Calculated properties

* rock salt manganese(II) oxide in Fm-3m, no. 225: B3LYP highest phonon frequency as q → 0 including the nonanalytic term 525 1/cm, longitudinal optical phonon frequency at the Γ point 525 1/cm [observed: zone-centre LO phonon 570 cm⁻¹ (reflectance)]
* Al2Mg3Si3O12 in Ia-3d, no. 230: PBEsol highest phonon frequency as q → 0 including the nonanalytic term 1038 1/cm
* zinc tungstate in P2/c, no. 13: revPBE highest phonon frequency as q → 0 including the nonanalytic term 853 1/cm
* tetragonal spinel zinc manganite: PBE+U highest phonon frequency as q → 0 including the nonanalytic term 665 1/cm
* magnesium aluminate spinel in Fd-3m, no. 227: PBEsol highest phonon frequency as q → 0 including the nonanalytic term 827 1/cm
* antimony selenoiodide in Pnma, no. 62: revPBE (remark: it relaxed far from the starting structure) highest phonon frequency as q → 0 including the nonanalytic term 229 1/cm
* rock-salt CaSe in Fm-3m: RPBE highest phonon frequency as q → 0 including the nonanalytic term 245 1/cm, longitudinal optical phonon frequency at the Γ point 245 1/cm [observed: zone-centre LO phonon 220 cm⁻¹]
* Ta2AlC MAX phase in P63/mmc: optB86b-vdW (remark: the same as without the splitting, since it is a metal in optB86b-vdW) highest phonon frequency as q → 0 including the nonanalytic term 668 1/cm
* wakefieldite-(Nd) (neodymium vanadate): r2SCAN+D3 highest phonon frequency as q → 0 including the nonanalytic term 960 1/cm
* ferroelectric sodium nitrite: HSE06 highest phonon frequency as q → 0 including the nonanalytic term 1475 1/cm
* potassium fluoride in Fm-3m, no. 225: r2SCAN+D3 highest phonon frequency as q → 0 including the nonanalytic term 332 1/cm, longitudinal optical phonon frequency at the Γ point 332 1/cm [observed: zone-centre LO phonon 330 cm⁻¹]
* ErPO4 in I41/amd: r2SCAN+D3 highest phonon frequency as q → 0 including the nonanalytic term 1198 1/cm